First-principles data

Li<sub>4</sub>SbNbO<sub>6</sub> (#5) / PBE0@PBE / calculated smallest direct gap: 4.383 eV
Ba<sub>2</sub>FeWO<sub>6</sub> (#225) / MACE-MPA-0 (machine-learned potential) / bulk modulus: 114 GPa
Ga<sub>2</sub>CS (#156) / r2SCAN / formation energy: -0.17 eV/atom
NbSn<sub>2</sub> (#70), +2.4% uniaxial strain along [001], other dimensions held / vdW-DF2 / density of states within about 0.4 eV of the Fermi level: 0.547 states/eV per atom
Fe (elemental iron) (#229), +1.6% biaxial strain in the (001) plane / PBEsol / magnetic moment: 2.06 μB/atom [expt.: unstrained Fe (Im-3m): saturation moment per atom 2.2 μB (bulk)]
CdMgZn<sub>2</sub>Te<sub>4</sub> (#25), +4.5% uniaxial strain along [010] / PBE / energy relative to the unstrained cell: 8.446 meV/atom / uniaxial stress, positive in tension: 1.880 GPa
ordered In<sub>0.5</sub>Ga<sub>0.5</sub>Se, atomically thin sheet / revPBE (remark: without LO-TO splitting) / highest zone-center phonon: 254 cm-1
anatase-type tin(IV) oxide / PBEsol / density: 6.063 g/cm³ / mean distance to the nearest neighbour: 2.064 Å / lattice constant a: 4.014 Å / lattice constant c: 10.25 Å / mean distance from the Sn site to its 6 nearest neighbours: 2.069 Å [expt.: SnO2 (cassiterite, P42/mnm): density 7 g/cm³ (synthetic)]